Calculated properties

Task: estimate the DD-r2SCANH result for the V_F^0 defect in Rb2CdNiF6 (No. 225) (30-atom cell) (remark: not the ground state).
Answer: calculated widest gap near the Fermi level 3.890 eV, calculated gap between filled and empty levels 2.708 eV, net spin moment of the cell 5 μB and largest spin moment on one atom 1.842 μB

Task: estimate the DFT (LDA) result for the Ir_Pd defect in Cs2PdSb2 (No. 15) (1 in 6) (remark: doubtful).
Answer: calculated widest gap near the Fermi level 0.217 eV

Task: estimate the vdW-DF2 result for the Ga_Ge defect in ZnCr2GeO6 (No. 146) (1 in 4).
Answer: calculated widest gap near the Fermi level 1.537 eV and calculated gap between filled and empty levels 0.000 eV

Q: What does MS1 give for Te substituting for Se (site 1 of 2) in CuBSe2 (Pna21) (1 in 16)?
A: The calculated widest gap near the Fermi level is 1.884 eV and the calculated gap between filled and empty levels is 1.884 eV.

Q: What does vdW-DF3-opt2 give for 8H-SiC?
A: The calculated widest gap near the Fermi level is 1.786 eV and the calculated gap between filled and empty levels is 1.786 eV.
Experimentally, it has a band gap of 2.86 eV (8H, indirect, exciton gap).

Task: estimate the DFT-HSE06 result for Li substituting for Pb (site 2 of 3) in Pb3SnS4 (P21/m) (1 in 12).
Answer: calculated widest gap near the Fermi level 0.430 eV and calculated gap between filled and empty levels 0.000 eV

Task: estimate the DFT-HSE06 result for the V_Na^0 defect in NaCd2GaO4 (No. 121) (40-atom cell).
Answer: calculated widest gap near the Fermi level 2.283 eV, calculated gap between filled and empty levels 0.000 eV, net spin moment of the cell 1 μB and largest spin moment on one atom 0.126 μB

Q: What does r2SCAN+D3(BJ) give for the Ge_Cu defect in roquesite (CuInS2) (1 in 8)?
A: The calculated widest gap near the Fermi level is 0.534 eV and the calculated gap between filled and empty levels is 0.000 eV.
As measured, undoped CuInS2 (I-42d) has a band gap of 1.55 eV (bulk).

Q: What does DFT-HSE06 give for the S_As defect in CuGa3As2Te2 (No. 115) (1 in 8)?
A: The calculated widest gap near the Fermi level is 0.606 eV and the calculated gap between filled and empty levels is 0.000 eV.

Task: estimate the PBE0 result for CsCeCuS3 (No. 63) (remark: doubtful: the k-points may have missed a band edge, or a crossing of bands).
Answer: calculated widest gap near the Fermi level 2.761 eV and calculated gap between filled and empty levels 2.761 eV

Q: What does PBEsol+SOC give for the Se_O defect in rutile SnO2 (1 in 16)?
A: The calculated widest gap near the Fermi level is 0.425 eV and the calculated gap between filled and empty levels is 0.425 eV.
In experiments on SnO2 (P42/mnm), the band gap is 3.7 eV (n-type).

Q: What does GW (G₀W₀@r2SCAN) give for Sr4Zr4O11 (No. 1)?
A: The calculated widest gap near the Fermi level is 2.433 eV and the calculated gap between filled and empty levels is 1.871 eV.

Task: estimate the MS1 result for NaLa2C3O9F (No. 187).
Answer: calculated widest gap near the Fermi level 4.331 eV and calculated gap between filled and empty levels 4.331 eV

Q: What does DFT-r2SCAN give for the Y_Zn defect (site 4 of 4) in Cd3Zn4O7 (No. 8) (1 in 8)?
A: The calculated widest gap near the Fermi level is 0.609 eV and the calculated gap between filled and empty levels is 0.000 eV.

Task: estimate the DFT-r2SCAN result for the Ru_In defect in chalcopyrite AgInS2 (1 in 8).
Answer: calculated widest gap near the Fermi level 0.614 eV and calculated gap between filled and empty levels 0.000 eV
Measurements on undoped AgInS2 (chalcopyrite, I-42d) find a band gap of 1.9 eV (direct, at unspecified low temperature, electroreflectance).

Task: estimate the DFT-HSE06 result for the V_N^0 defect (next to 2 Al, 2 Ga and 2 Sc) in Sc2Ga3AlN6 (No. 10) (24-atom cell).
Answer: calculated widest gap near the Fermi level 0.634 eV and calculated gap between filled and empty levels 0.000 eV

Task: estimate the TM result for a neutral F vacancy (next to 1 Li, 1 Na and 2 Y) in NaLiY2F8 (Cmcm) (24-atom cell).
Answer: calculated widest gap near the Fermi level 5.235 eV and calculated gap between filled and empty levels 0.380 eV

Q: What does DFT-HSE06 give for the V_Cd^0 defect (site 3 of 3) in ordered Cd0.6Zn0.4S0.8Te0.2 (No. 44) (30-atom cell) (remark: doubtful: the run may have ended in a false, metastable or unconverged electronic or spin state)?
A: The calculated widest gap near the Fermi level is 2.000 eV and the calculated gap between filled and empty levels is 0.000 eV.

Task: estimate the DFT-PBEsol result for a neutral F interstitial in SrRhO6I (P312) (27-atom cell).
Answer: calculated widest gap near the Fermi level 0.920 eV and calculated gap between filled and empty levels 0.034 eV

Task: estimate the DFT-HSE06 result for the Ge_Si defect in SrCu2SiS4 (No. 121) (1 in 4).
Answer: calculated widest gap near the Fermi level 2.353 eV and calculated gap between filled and empty levels 2.353 eV
In experiments on undoped SrCu2SiS4 (trigonal), the band gap is 3.04 eV.

Task: estimate the DFT-HSE06 result for the Pb_Ag defect (4-fold site) in Ag6GeSO8 (No. 141) (1 in 12).
Answer: calculated widest gap near the Fermi level 0.923 eV and calculated gap between filled and empty levels 0.000 eV

Task: estimate the DFT-HSE06 result for Bi substituting for Cu in Sr2CuSi2O7 (P-421m) (1 in 4) (remark: doubtful).
Answer: calculated widest gap near the Fermi level 2.324 eV

Q: What does DFT-HSE06 give for the V_O^0 defect (site 3 of 4) in Ag2CuPO4 (No. 1) (32-atom cell)?
A: The calculated widest gap near the Fermi level is 2.143 eV and the calculated gap between filled and empty levels is 2.143 eV.

Task: estimate the DFT-HSE06 result for the Nb_As defect (3-fold site) in As2Se3 (No. 12) (1 in 12).
Answer: calculated widest gap near the Fermi level 0.373 eV and calculated gap between filled and empty levels 0.000 eV
Measurements on undoped As2Se3 (amorphous) find an optical gap of 1.76 eV (Tauc plot).